1. orthorhombic Au₄Zn₂In [Cmcm]: r2SCAN unscreened plasma frequency 6.29 eV, r.m.s. Fermi speed 10.1 ×10⁵ m/s, resistivity–mean free path product (ρλ) 13.5 ×10⁻¹⁶ Ω m², min. plasma freq. 5.09 eV, largest intraband plasma frequency 7.22 eV, resistivity–mean free path product along the best axis 10.6 ×10⁻¹⁶ Ω m²
2. Ca5Al4 [C2/m]: r2SCAN unscreened plasma frequency 2.53 eV, r.m.s. Fermi speed 3.38 ×10⁵ m/s, resistivity–mean free path product (ρλ) 28.4 ×10⁻¹⁶ Ω m², min. plasma freq. 1.96 eV, largest intraband plasma frequency 3.03 eV, resistivity–mean free path product along the best axis 20.9 ×10⁻¹⁶ Ω m²
3. La2Pd4Zn5 [Fmmm]: r2SCAN unscreened plasma frequency 3.19 eV, r.m.s. Fermi speed 4.11 ×10⁵ m/s, resistivity–mean free path product (ρλ) 21.7 ×10⁻¹⁶ Ω m², min. plasma freq. 2.83 eV, largest intraband plasma frequency 3.56 eV, resistivity–mean free path product along the best axis 19.2 ×10⁻¹⁶ Ω m²
4. monoclinic Pd₇ZnBi₂As₂ [C2/m]: r2SCAN unscreened plasma frequency 4.24 eV, r.m.s. Fermi speed 5.58 ×10⁵ m/s, resistivity–mean free path product (ρλ) 16.3 ×10⁻¹⁶ Ω m², min. plasma freq. 2.54 eV, largest intraband plasma frequency 4.99 eV, resistivity–mean free path product along the best axis 12.0 ×10⁻¹⁶ Ω m²
5. tetragonal Pr₉Ga₄ [I4/m]: r2SCAN unscreened plasma frequency 1.89 eV, r.m.s. Fermi speed 2.29 ×10⁵ m/s, resistivity–mean free path product (ρλ) 33.9 ×10⁻¹⁶ Ω m², min. plasma freq. 1.60 eV, largest intraband plasma frequency 2.02 eV, resistivity–mean free path product along the best axis 30.7 ×10⁻¹⁶ Ω m²
6. UCoSn [P-62m]: r2SCAN unscreened plasma frequency 1.93 eV, r.m.s. Fermi speed 2.53 ×10⁵ m/s, resistivity–mean free path product (ρλ) 38.2 ×10⁻¹⁶ Ω m², min. plasma freq. 1.62 eV, largest intraband plasma frequency 2.44 eV, resistivity–mean free path product along the best axis 26.6 ×10⁻¹⁶ Ω m²
7. HfTiPd4 [C2/m]: r2SCAN unscreened plasma frequency 4.38 eV, r.m.s. Fermi speed 4.91 ×10⁵ m/s, resistivity–mean free path product (ρλ) 13.7 ×10⁻¹⁶ Ω m², min. plasma freq. 3.78 eV, largest intraband plasma frequency 4.90 eV, resistivity–mean free path product along the best axis 10.5 ×10⁻¹⁶ Ω m²
8. orthorhombic BaCa₂Zn₂ [Cmmm]: r2SCAN unscreened plasma frequency 3.87 eV, r.m.s. Fermi speed 4.93 ×10⁵ m/s, resistivity–mean free path product (ρλ) 17.1 ×10⁻¹⁶ Ω m², min. plasma freq. 2.53 eV, largest intraband plasma frequency 4.56 eV, resistivity–mean free path product along the best axis 12.7 ×10⁻¹⁶ Ω m²
9. trigonal Ti₄Ir₂Cu₃ [P3̄m1]: r2SCAN unscreened plasma frequency 1.84 eV, r.m.s. Fermi speed 2.27 ×10⁵ m/s, resistivity–mean free path product (ρλ) 36.5 ×10⁻¹⁶ Ω m², min. plasma freq. 1.70 eV, largest intraband plasma frequency 1.91 eV, resistivity–mean free path product along the best axis 33.6 ×10⁻¹⁶ Ω m²
10. monoclinic Ba₃AuIn₃ [C2/m]: r2SCAN unscreened plasma frequency 2.43 eV, r.m.s. Fermi speed 3.50 ×10⁵ m/s, resistivity–mean free path product (ρλ) 31.6 ×10⁻¹⁶ Ω m², min. plasma freq. 1.23 eV, largest intraband plasma frequency 3.76 eV, resistivity–mean free path product along the best axis 14.2 ×10⁻¹⁶ Ω m²
11. tetragonal Cu₂AgAu₃ [P4/mmm]: r2SCAN unscreened plasma frequency 8.36 eV, r.m.s. Fermi speed 12.3 ×10⁵ m/s, resistivity–mean free path product (ρλ) 8.80 ×10⁻¹⁶ Ω m², min. plasma freq. 7.87 eV, largest intraband plasma frequency 8.59 eV, resistivity–mean free path product along the best axis 8.11 ×10⁻¹⁶ Ω m²
12. trigonal Cs₃Ag₂PuCl₉ [P3̄m1]: r2SCAN+U unscreened plasma frequency 0.58 eV, r.m.s. Fermi speed 1.11 ×10⁵ m/s, resistivity–mean free path product (ρλ) 178 ×10⁻¹⁶ Ω m², min. plasma freq. 0.47 eV, largest intraband plasma frequency 0.63 eV, resistivity–mean free path product along the best axis 158 ×10⁻¹⁶ Ω m²
13. monoclinic YPd₂F₈ [C2/m]: r2SCAN unscreened plasma frequency 1.78 eV, r.m.s. Fermi speed 4.07 ×10⁵ m/s, resistivity–mean free path product (ρλ) 62.9 ×10⁻¹⁶ Ω m², min. plasma freq. 0.04 eV, largest intraband plasma frequency 3.08 eV, resistivity–mean free path product along the best axis 21.0 ×10⁻¹⁶ Ω m²
14. hexagonal Y₃Rh₂AuZn₃ [P6̄2m]: r2SCAN unscreened plasma frequency 3.55 eV, r.m.s. Fermi speed 4.72 ×10⁵ m/s, resistivity–mean free path product (ρλ) 20.5 ×10⁻¹⁶ Ω m², min. plasma freq. 2.78 eV, largest intraband plasma frequency 4.72 eV, resistivity–mean free path product along the best axis 11.1 ×10⁻¹⁶ Ω m²
15. BaIrAuBi2 [P21/m]: r2SCAN+rVV10 unscreened plasma frequency 3.82 eV, r.m.s. Fermi speed 5.61 ×10⁵ m/s, resistivity–mean free path product (ρλ) 20.3 ×10⁻¹⁶ Ω m², min. plasma freq. 2.64 eV, largest intraband plasma frequency 4.33 eV, resistivity–mean free path product along the best axis 16.6 ×10⁻¹⁶ Ω m²
16. ZrMoP [Pnma]: r2SCAN unscreened plasma frequency 3.99 eV, r.m.s. Fermi speed 3.55 ×10⁵ m/s, resistivity–mean free path product (ρλ) 12.0 ×10⁻¹⁶ Ω m², min. plasma freq. 3.07 eV, largest intraband plasma frequency 4.88 eV, resistivity–mean free path product along the best axis 8.78 ×10⁻¹⁶ Ω m²
17. orthorhombic Mn₅Pt₆Al [Cmmm]: r2SCAN unscreened plasma frequency 4.31 eV, r.m.s. Fermi speed 6.46 ×10⁵ m/s, resistivity–mean free path product (ρλ) 17.9 ×10⁻¹⁶ Ω m², min. plasma freq. 3.55 eV, largest intraband plasma frequency 5.48 eV, resistivity–mean free path product along the best axis 11.5 ×10⁻¹⁶ Ω m²
18. CrBe12 [I4/mmm]: r2SCAN unscreened plasma frequency 4.39 eV, r.m.s. Fermi speed 5.69 ×10⁵ m/s, resistivity–mean free path product (ρλ) 16.1 ×10⁻¹⁶ Ω m², min. plasma freq. 3.85 eV, largest intraband plasma frequency 5.31 eV, resistivity–mean free path product along the best axis 11.5 ×10⁻¹⁶ Ω m²
19. tetragonal SrPtZnGa₂ [I4̄m2]: r2SCAN unscreened plasma frequency 5.83 eV, r.m.s. Fermi speed 7.56 ×10⁵ m/s, resistivity–mean free path product (ρλ) 11.3 ×10⁻¹⁶ Ω m², min. plasma freq. 5.51 eV, largest intraband plasma frequency 5.99 eV, resistivity–mean free path product along the best axis 10.4 ×10⁻¹⁶ Ω m²
20. hexagonal Ta₄InAlC₂ [P6̄m2]: r2SCAN unscreened plasma frequency 4.74 eV, r.m.s. Fermi speed 5.80 ×10⁵ m/s, resistivity–mean free path product (ρλ) 13.7 ×10⁻¹⁶ Ω m², min. plasma freq. 2.52 eV, largest intraband plasma frequency 5.52 eV, resistivity–mean free path product along the best axis 10.3 ×10⁻¹⁶ Ω m²
21. MgMnPt2 [Cmmm]: r2SCAN unscreened plasma frequency 5.55 eV, r.m.s. Fermi speed 8.31 ×10⁵ m/s, resistivity–mean free path product (ρλ) 13.9 ×10⁻¹⁶ Ω m², min. plasma freq. 4.75 eV, largest intraband plasma frequency 6.57 eV, resistivity–mean free path product along the best axis 10.2 ×10⁻¹⁶ Ω m²
22. orthorhombic CaIrSi₂ [Cmcm]: r2SCAN unscreened plasma frequency 5.28 eV, r.m.s. Fermi speed 7.05 ×10⁵ m/s, resistivity–mean free path product (ρλ) 13.0 ×10⁻¹⁶ Ω m², min. plasma freq. 3.78 eV, largest intraband plasma frequency 6.46 eV, resistivity–mean free path product along the best axis 8.59 ×10⁻¹⁶ Ω m²
23. La16Al13 [P-62m]: r2SCAN unscreened plasma frequency 1.20 eV, r.m.s. Fermi speed 1.50 ×10⁵ m/s, resistivity–mean free path product (ρλ) 55.8 ×10⁻¹⁶ Ω m², min. plasma freq. 1.14 eV, largest intraband plasma frequency 1.32 eV, resistivity–mean free path product along the best axis 47.1 ×10⁻¹⁶ Ω m²
24. orthorhombic Mg₆GaSi [Amm2]: r2SCAN unscreened plasma frequency 5.41 eV, r.m.s. Fermi speed 7.69 ×10⁵ m/s, resistivity–mean free path product (ρλ) 14.1 ×10⁻¹⁶ Ω m², min. plasma freq. 4.84 eV, largest intraband plasma frequency 6.29 eV, resistivity–mean free path product along the best axis 11.6 ×10⁻¹⁶ Ω m²